According to r2SCAN meta-GGA, HgBeSe2 (I-42d) has a static dielectric constant of 15.5.